compound & space group & theory & result \\
\hline
Ba2PtIn2 & C2/m & r2SCAN & average QTAIM atomic volume of Ba 31.0 Å^3; average QTAIM atomic volume of Pt 31.8 Å^3; average QTAIM atomic volume of In 35.3 Å^3 \\
La8Zn2Al & C2/m & r2SCAN & average QTAIM atomic volume of La 31.2 Å^3; average QTAIM atomic volume of Zn 29.9 Å^3; average QTAIM atomic volume of Al 38.4 Å^3 \\
Ba$_2$Ag$_2$TeSe$_2$ & C2/m, monoclinic & r²SCAN+rVV10 & average QTAIM atomic volume of Ag 25.4 Å^3; average QTAIM atomic volume of Ba 27.5 Å^3; average QTAIM atomic volume of Te 44.7 Å^3; average QTAIM atomic volume of Se 35.7 Å^3 \\
TiNb2C3 & C2/m & r2SCAN & average QTAIM atomic volume of Ti 8.0 Å^3; average QTAIM atomic volume of Nb 10.7 Å^3; average QTAIM atomic volume of C 12.0 Å^3 \\
Ti$_5$FeIr$_6$ & Immm, orthorhombic & r2SCAN & average QTAIM atomic volume of Ti 8.7 Å^3; average QTAIM atomic volume of Fe 11.4 Å^3; average QTAIM atomic volume of Ir 20.1 Å^3 \\
Rb$_2$U$_2$O$_7$ (rubidium diuranate) & P2$_1$/c, monoclinic & r2SCAN & average QTAIM atomic volume of Rb 25.7 Å^3; average QTAIM atomic volume of U 14.9 Å^3; average QTAIM atomic volume of O 16.4 Å^3 \\
K$_3$Ag & Fm$\bar{3}$m, cubic & r2SCAN & average QTAIM atomic volume of K 32.0 Å^3; average QTAIM atomic volume of Ag 81.6 Å^3 \\
La$_6$Au$_2$NS & P2$_1$/c, monoclinic & r²SCAN+rVV10 & average QTAIM atomic volume of La 26.5 Å^3; average QTAIM atomic volume of Au 38.1 Å^3; average QTAIM atomic volume of N 15.6 Å^3; average QTAIM atomic volume of S 26.1 Å^3 \\
Cs$_2$RuTe$_3$O$_{12}$ & R$\bar{3}$m, rhombohedral & r2SCAN & average QTAIM atomic volume of Cs 33.2 Å^3; average QTAIM atomic volume of Ru 10.6 Å^3; average QTAIM atomic volume of Te 8.6 Å^3; average QTAIM atomic volume of O 13.5 Å^3 \\
Sr$_2$PdSn$_2$O$_8$ & C2/m, monoclinic & r2SCAN & average QTAIM atomic volume of Sr 18.0 Å^3; average QTAIM atomic volume of Pd 11.1 Å^3; average QTAIM atomic volume of Sn 10.4 Å^3; average QTAIM atomic volume of O 15.1 Å^3 \\
Mo$_2$CoIr$_5$ & Amm2, orthorhombic & r2SCAN & average QTAIM atomic volume of Mo 11.8 Å^3; average QTAIM atomic volume of Co 10.2 Å^3; average QTAIM atomic volume of Ir 15.7 Å^3 \\
Ca$_4$Mg$_4$O(PO$_4$)$_4$F$_3$ & C2, monoclinic & r2SCAN & average QTAIM atomic volume of Ca 11.9 Å^3; average QTAIM atomic volume of Mg 4.5 Å^3; average QTAIM atomic volume of P 2.8 Å^3; average QTAIM atomic volume of O 14.8 Å^3; average QTAIM atomic volume of F 12.7 Å^3 \\
YScCmSbO7 & Imma & r2SCAN & average QTAIM atomic volume of Y 12.5 Å^3; average QTAIM atomic volume of Sc 8.4 Å^3; ⟨V$_{Bader}$⟩(Cm) 16.9 Å^3; average QTAIM atomic volume of Sb 9.0 Å^3; average QTAIM atomic volume of O 13.6 Å^3 \\
La$_{12}$MgNi$_5$ & Immm, orthorhombic & r2SCAN & average QTAIM atomic volume of La 30.7 Å^3; average QTAIM atomic volume of Mg 37.4 Å^3; average QTAIM atomic volume of Ni 24.2 Å^3 \\
CsRhP2S7 & C2 & r²SCAN+rVV10 & average QTAIM atomic volume of Cs 37.1 Å^3; average QTAIM atomic volume of Rh 14.2 Å^3; average QTAIM atomic volume of P 10.5 Å^3; average QTAIM atomic volume of S 28.4 Å^3 \\
C$_8$H$_{12}$CdN$_8$O$_4$ & P2$_1$/c, monoclinic & r²SCAN+rVV10 & average QTAIM atomic volume of Cd 15.1 Å^3; average QTAIM atomic volume of C 9.7 Å^3; average QTAIM atomic volume of O 17.2 Å^3; average QTAIM atomic volume of N 13.8 Å^3; average QTAIM atomic volume of H 3.4 Å^3 \\
Ta$_3$RhIr$_2$ & P4/mmm, tetragonal & r2SCAN & average QTAIM atomic volume of Ta 13.1 Å^3; average QTAIM atomic volume of Rh 17.5 Å^3; average QTAIM atomic volume of Ir 18.8 Å^3 \\
KNbI$_3$Cl$_3$ & R3m, rhombohedral & r²SCAN+rVV10 & average QTAIM atomic volume of K 24.5 Å^3; average QTAIM atomic volume of Nb 12.3 Å^3; average QTAIM atomic volume of I 47.7 Å^3; average QTAIM atomic volume of Cl 33.6 Å^3 \\
YPt$_4$Zn & F$\bar{4}$3m, cubic & r2SCAN & average QTAIM atomic volume of Y 14.1 Å^3; average QTAIM atomic volume of Pt 19.2 Å^3; average QTAIM atomic volume of Zn 14.8 Å^3 \\
Cs4BrCl3 & Cmmm & r²SCAN+rVV10 & average QTAIM atomic volume of Cs 40.2 Å^3; average QTAIM atomic volume of Br 46.9 Å^3; average QTAIM atomic volume of Cl 40.2 Å^3 \\
Ta$_6$Fe$_5$Ru & Cmmm, orthorhombic & r2SCAN & average QTAIM atomic volume of Ta 14.5 Å^3; average QTAIM atomic volume of Fe 13.9 Å^3; average QTAIM atomic volume of Ru 18.7 Å^3 \\
Ba$_2$MgUTe$_5$ & Cmc2$_1$, orthorhombic & r²SCAN+rVV10 & average QTAIM atomic volume of Ba 28.8 Å^3; average QTAIM atomic volume of Mg 7.4 Å^3; average QTAIM atomic volume of U 23.1 Å^3; average QTAIM atomic volume of Te 47.4 Å^3 \\
Sc$_{12}$FeIn$_3$ & Cmmm, orthorhombic & r2SCAN & average QTAIM atomic volume of Sc 16.1 Å^3; average QTAIM atomic volume of Fe 35.5 Å^3; average QTAIM atomic volume of In 40.3 Å^3 \\
DyNiIn & P$\bar{6}$2m, hexagonal & r2SCAN & average QTAIM atomic volume of Dy 17.1 Å^3; average QTAIM atomic volume of Ni 19.3 Å^3; average QTAIM atomic volume of In 22.9 Å^3 \\
Hf$_2$ZrRu & P4/mmm, tetragonal & r2SCAN & average QTAIM atomic volume of Hf 17.6 Å^3; average QTAIM atomic volume of Zr 20.5 Å^3; average QTAIM atomic volume of Ru 22.6 Å^3 \\
WTc$_2$Se$_4$ & P1, triclinic & r2SCAN & average QTAIM atomic volume of W 13.8 Å^3; average QTAIM atomic volume of Tc 13.9 Å^3; average QTAIM atomic volume of Se 27.3 Å^3 \\
ordered Hf$_{0.5}$Ti$_{0.5}$ & Cmcm, orthorhombic & r2SCAN & average QTAIM atomic volume of Hf 21.9 Å^3; average QTAIM atomic volume of Ti 17.8 Å^3 \\
Ba$_3$Sc$_4$O$_9$ & R$\bar{3}$m, rhombohedral & r2SCAN & average QTAIM atomic volume of Ba 23.3 Å^3; average QTAIM atomic volume of Sc 8.5 Å^3; average QTAIM atomic volume of O 14.0 Å^3 \\
LiCePo$_2$ & R$\bar{3}$m, rhombohedral & r²SCAN+rVV10 & average QTAIM atomic volume of Li 4.5 Å^3; average QTAIM atomic volume of Ce 23.6 Å^3; average QTAIM atomic volume of Po 51.7 Å^3 \\
Y$_2$NiCu$_3$Ga$_4$ & P$\bar{4}$m2, tetragonal & r2SCAN & average QTAIM atomic volume of Y 15.7 Å^3; average QTAIM atomic volume of Ni 15.9 Å^3; average QTAIM atomic volume of Cu 16.5 Å^3; average QTAIM atomic volume of Ga 17.3 Å^3 \\
CsIn$_3$Cl$_8$ & P$\bar{3}$m1, trigonal & r²SCAN+rVV10 & average QTAIM atomic volume of Cs 41.1 Å^3; average QTAIM atomic volume of In 22.2 Å^3; average QTAIM atomic volume of Cl 37.1 Å^3 \\
CaPt$_4$Si$_{12}$ & Im$\bar{3}$, cubic & r2SCAN & average QTAIM atomic volume of Ca 13.8 Å^3; average QTAIM atomic volume of Pt 24.2 Å^3; average QTAIM atomic volume of Si 15.2 Å^3 \\